Q: What does r²SCAN (VASP, unrelaxed) give for a-Ti0.50Si0.50/Si (contact sample 11, dopant: Sn_Si, plane 4, site 2, NN: 4 Si)?
A: The E_seg relative to the bulk is -0.0995 eV and the n-SBH change is -0.00406 eV.

Q: What does PET-MAD (a learned potential) give for the O–Si⁴⁺–O jump of Al around site 14 (∠Si–O–Si = 132° and 160°) in model C of a thick rough Si(001)/SiO2 interface at a strain of -1.4%?
A: The defect formation energy E_form, taking the atom in crystalline silicon as the reference is 2.12 eV and the migration barrier is 0.687 eV.